r2SCAN+rVV10 run on GeSe glass, reaction Ge-Se + HF → Ge-F + H-Se of one molecule with one Ge-Se bond, at one 2.4 Å bond picked as typical, with the attacked Ge bonded to 2 Se and 2 Ge, and the leaving Se to 2 Ge at an angle of 96° to the bond, in the product (remark: a learned potential made the glass; the attacked bond doesn't fully break) finished: Ge–Se distance for the scissile bond (attacked to departing atom) = 2.62 Å, r(Ge_attacked–F_molecule) = 1.86 Å, distance between the attacking molecule's fluorine and the transferring hydrogen = 4.01 Å, r(leaving Se···transferred H) = 1.55 Å
ωB97X-D3(BJ) run on gas-phase oxidative addition MoCp2 + N2H4 → Mo(NH2)2Cp2 finished: q(Mo) (Hirshfeld, reactant 1) = 0.36 e, bond length r(N–N) for the reacting bond of reactant 2 = 1.42 Å, Mayer bond index of the reacting N–N bond of the second reactant = 1.08, Hirshfeld charge of the reacting N atom in the second reactant = -0.23 e
binary-encounter-Bethe (BEB) theory on Hartree-Fock orbitals with an ωB97M-V threshold run on gaseous RuCpMe(CO), name: carbonyl(cyclopentadienyl)(methyl)ruthenium (remark: not checked against measurements) finished: total electron-impact ionization cross section Q_ion(8 eV) = 0.0654 Å², total electron-impact ionization cross section Q_ion(10 eV) = 0.674 Å²
HSE run on V_O defect in the interface region of GeO2 on Ge(111), 1.4 Å into the a-GeO2 layer from interface 1, bonded to 2 Ge, E_F at E_V(Ge), reference: O2 molecules (remark: one site in one model; not checked against measurements) finished: ΔE_f, charge state +2 = 4.65 eV, ΔE_f, charge state 0 = 2.99 eV
HSE run on ordered Hf0.5Zr0.5O2 (space group No. 7), substitutional W on the Hf site (W_Hf), polar orthorhombic phase, Hf and Zr in alternate (001) planes, charge -2, spin 1, about C1 symmetry, nucleus: O with 1 Hf at 2.03 Å, 2 Zr at 2.08 to 2.81 Å and 1 W at 2.10 Å, 2.1 Å from the atom with the most spin (remark: this charge is never the stable one) finished: ¹⁷O HFC principal value A_ii (lowest in magnitude) = -0.85 MHz, oxygen-17 hyperfine interaction tensor eigenvalue with the middle absolute value = 1.17 MHz, ¹⁷O A-tensor eigenvalue of largest magnitude = 7.67 MHz, core correction A_1c to the ¹⁷O Fermi-contact hyperfine coupling = 1.46 MHz
r²SCAN run on F-43m BAs host with beryllium incorporated at 1.56% of the boron lattice positions (5.7×10²⁰ cm⁻³), periodic neutral impurities, r2SCAN lattice of the undoped host, spin-orbit coupling neglected (remark: the same calculation in HSE06 missed its lab check) finished: calculated doping-induced band gap change between the host-like band edges = -0.043 eV
harmonic transition-state theory on optB88-vdW//rev-vdW-DF2 run on reaction Al(N(CH3)2)2(iPr-amd)* → Al(N(CH3)2)(iPr-amd)* + N(CH3)2* on Al-terminated NiAl(100), iPr-amd: N,N'-diisopropylacetamidinate (remark: the same calculation in rev-vdW-DF2 missed its lab check on barriers) finished: log₁₀ of the forward rate constant k_f (s⁻¹) at 200 °C = 9.1, log₁₀ of the forward rate constant k_f (s⁻¹) at 300 °C = 10.1, log₁₀ of the forward rate constant k_f (s⁻¹) at 400 °C = 10.7, log10 of the reverse rate constant in s⁻¹ at 300 °C, per site at unit coverages = 3.6, reactive sticking coefficient at 300 °C (log10) = 0.0
r2SCAN+rVV10 on rev-vdW-DF2 geometries run on clean nickel (111) surface, ordered monolayer of the sulfonic acid C6H6O3S (R-SO3H → RSO3* + ½ H2, R = phenyl), packing density 3.85 molecules/nm², 2 per supercell (remark: this kind of calculation missed its lab check; such changes were mostly too negative) finished: work function change upon coating = -1.76 eV